Calculated properties

- 4H-carborundum, Mo-on-C substitution (MoC), 4H, C h-site, q = 0, off-site relaxed Mo, akin to an interstitial plus adjacent vacancy: DFT (PBEsol) (remark: from a small supercell, whose images affect the defect strongly) molybdenum–silicon separation for the 4th closest Si in the combined coordination environment of Mo and its unrelaxed site 2.71 Å, radial force constant for the 4th shortest Mo–Si contact (counting Si atoms neighbouring Mo or its unrelaxed site) 0.3 eV/Å²